formula; space group; system; theory; remark; result
ZrC; Fm3̄m; cobalt diffusing interstitially; r2SCAN meta-GGA; -; "Bader atomic charge of cobalt in the transition-state configuration -0.05 e; m_Co at the TS 0.91 μB; transition-state relaxation volume 16.4 Å³; minimum Co-C distance at the transition state 1.82 Å; minimum Co-Zr distance at the transition state 2.14 Å"
GaAs; -; vacancy–selenium complex (v_As–Se_As), M_tot = 0 μ_B at q = +2, M_tot = 1 μ_B at q = +1; HSE06 hybrid DFT; "one charge is never the lowest (negative U); the pair isn't bound at some charges; one vibration describes it poorly; such values missed their lab check"; "Huang–Rhys factor S for relaxation in charge state +2 from the geometry of charge state +1 49; effective phonon energy at charge +2, +2/+1 configuration coordinate 11 meV; Huang–Rhys factor S for relaxation in charge state +1 from the geometry of charge state +2 37; effective phonon energy at charge +1, +2/+1 configuration coordinate 14 meV"
the reaction N2H4* → NH2NH* + H* on Ru(10-15) precovered with 8.9 O per nm²; -; 1.35 nm² cell; harmonic transition-state theory on RPBE//rev-vdW-DF2; "the layer rearranges into a higher form than its reference, and a lower one may exist; the search may have missed a lower arrangement of the layer"; "log10 of the forward rate constant in s⁻¹ at 200 °C -0.1; log10 of the forward rate constant in s⁻¹ at 300 °C 2.2; log10 of the forward rate constant in s⁻¹ at 400 °C 3.9; log₁₀(k_−1/s⁻¹), reverse step, per site with θ = 1 for each reacting adsorbate, T = 300 °C 7.1"
amorphous InGaO_x (In/Ga = 1/5); -; "O atom (bonded to 1 In and 2 Ga; 3.62 Å from the defect) at interstitial H (charge -1; as a hydroxyl; nearest metals Ga at 2.4 Å, Ga at 2.6 Å, Ga at 2.7 Å, Ga at 2.7 Å and Ga at 2.8 Å)"; r2SCAN meta-GGA; "such values missed their lab check; a learned potential made the glass; metals trap two of the electrons, and in HSE06 such forms are almost never as stable as charge +1"; "C_Q (e²qQ/h) of ¹⁷O 6.43 MHz; electric field gradient asymmetry parameter 0.41"